Computed values

DFT (PBEsol) run on scandium aluminate (ScAlO₃) in C2/m, (001) face, 5.8 Å film (remark: doubtful: it includes the strain energy of another functional's geometry) finished: γ_surf = 1.45 J m⁻²
DFT (r2SCAN) run on MgCdSTe(11-20) surface in R3m, 4.3 Å film (remark: doubtful: it includes the strain energy of another functional's geometry) finished: γ_surf = 0.30 J m⁻²
DFT (r2SCAN) run on ZrSiS in P4/nmm, (100) surface, 3.5 Å film finished: γ_surf = 1.09 J m⁻²
SevenNet-0 (machine-learned potential) run on TiTaCN in R3m, (11-20) surface, 6.1 Å film finished: γ_surf = 2.45 J m⁻²
WC run on B1 indium nitride(001) surface, 9.3 Å film (remark: doubtful: it includes the strain energy of another functional's geometry) finished: γ_surf = 0.93 J m⁻²
RPBE run on monoclinic silver carbonate(001) surface, 15.0 Å film (remark: doubtful: it includes the strain energy of another functional's geometry) finished: γ_surf = 0.32 J m⁻²
PET-MAD-S 1.6 (machine-learned potential) run on sodium nitrite (NaNO₂) in Imm2, (110) face, 11.9 Å film finished: γ_surf = 0.17 J m⁻²
PBE+D3 run on CdAs(010) surface in Pbca, 7.8 Å film (remark: doubtful: it includes the strain energy of another functional's geometry) finished: γ_surf = 0.75 J m⁻²
SevenNet-0 (machine-learned potential) run on FeB-type zirconium monogermanide(100) surface, 7.1 Å film finished: γ_surf = 1.82 J m⁻²
PET-OMAD-S (machine-learned potential) run on cadmium tin phosphide (CdSnP₂) in P3m1, (11-20) face, 8.3 Å film finished: γ_surf = 0.50 J m⁻²
DFT (PBEsol) run on rock-salt TiN in Fm-3m, (110) surface, 10.5 Å film (remark: doubtful: it includes the strain energy of another functional's geometry) finished: γ_surf = 2.99 J m⁻²
MACE-MPA-0 (machine-learned potential) run on L21 CrCo₂Si(110) surface, 5.9 Å film finished: γ_surf = 1.97 J m⁻²
DFT (PBEsol) run on Pt in Fm-3m, (110) surface, 12.5 Å film finished: γ_surf = 2.28 J m⁻² [expt.: Pt (Fm-3m): mean surface energy = 2.28 J/m² (polycrystal)]
MACE-MPA-0+D3(BJ) (machine-learned potential) run on ordered Hf₀.₅Zr₀.₅O₂(010) surface in Pc, 10.1 Å film finished: γ_surf = 1.91 J m⁻²
DFT (PBEsol) run on AuInSn(0001) surface in R-3m, 7.6 Å film finished: γ_surf = 0.52 J m⁻²
DFT (PBE) run on W2CSi in P-6m2, (11-20) surface, 8.9 Å film (remark: doubtful: it includes the strain energy of another functional's geometry) finished: γ_surf = 2.58 J m⁻²
PET-OMAD-S (machine-learned potential) run on CoWP in Pnma, (001) surface, 13.5 Å film finished: γ_surf = 2.61 J m⁻²
DFT (LDA) run on RbKRe₄As₄(010) surface in C2/m, 5.9 Å film finished: γ_surf = 1.58 J m⁻²
DFT (r2SCAN) run on hexagonal chromium disilicide(0001) surface, 4.2 Å film (remark: doubtful) finished: γ_surf = 2.06 J m⁻²
DFT (PBE) run on ordered PtGe₀.₅Si₀.₅(010) surface in P2₁/m, 3.7 Å film finished: γ_surf = 0.87 J m⁻²
DFT (PBEsol) run on PdNi(11-20) surface in P-6m2, 5.3 Å film finished: γ_surf = 1.99 J m⁻²
DFT (LDA) run on titanium dioxide(B) in C2/m, (001) face, 6.3 Å film (remark: doubtful: it includes the strain energy of another functional's geometry) finished: γ_surf = 0.87 J m⁻² [expt.: TiO2 (rutile, P42/mnm): mean surface energy = 2.2 J/m² (surface enthalpy)]
MACE-MPA-0 (machine-learned potential) run on nickel monosilicide (NiSi) in Pmmn, (110) face, 4.4 Å film (remark: doubtful) finished: γ_surf = 1.08 J m⁻²
DFT (PBE) run on B3 titanium carbide(110) surface, 5.0 Å film finished: γ_surf = 2.02 J m⁻² [expt.: TiC (Fm-3m): mean surface energy = 1.19 J/m² (polycrystal)]
DFT (PBEsol) run on MoGeSi(110) surface in C2/m, 9.0 Å film finished: γ_surf = 2.14 J m⁻²
PET-OMat-S (machine-learned potential) run on HfZrNbN₃(110) surface in I4mm, 6.7 Å film finished: γ_surf = 1.15 J m⁻²
DFT (PBEsol) run on tantalum carbide (TaC) in F-43m, (110) face, 10.2 Å film finished: γ_surf = 2.47 J m⁻² [expt.: TaC (phase not stated): mean surface energy = 1.29 J/m² (1373 K)]
DFT (r2SCAN) run on TiPtSiGe(100) surface in Pmn2₁, 5.4 Å film (remark: doubtful: it includes the strain energy of another functional's geometry) finished: γ_surf = 1.64 J m⁻²
DFT (PBE) run on CdMgSSe(11-20) surface in P3m1, 6.3 Å film (remark: doubtful: it includes the strain energy of another functional's geometry) finished: γ_surf = 0.44 J m⁻²
DFT (PBEsol) run on wurtzite gallium antimonide(10-10) surface in P6₃mc, 7.6 Å film (remark: doubtful: it includes the strain energy of another functional's geometry) finished: γ_surf = 0.47 J m⁻²
DFT (PBE) run on HfMoSi(010) surface in Pnma, 3.5 Å film (remark: doubtful: it includes the strain energy of another functional's geometry) finished: γ_surf = 2.48 J m⁻²
vdW-DF-cx run on Pb₂SnSe₂Te(100) surface in Imm2, 8.7 Å film (remark: doubtful: it includes the strain energy of another functional's geometry) finished: γ_surf = 0.42 J m⁻²